r2SCAN+rVV10 predicts that the short-circuited Ir/o-Hf0.5Zr0.5O2/Ir heterostructure (polar Pca2_1 phase, all layers (111)-oriented) (6 cation planes thick, ordered alloy, fcc Ir strained to fit the film, abrupt single-domain model, polarization counted from cubic fluorite, with 1/2 N added for each outermost cation at its top interface, polarized away from the top interface) (remark: not checked against measurements) has an out-of-plane polarization ratio P_mid-film/P_bulk of 81 %.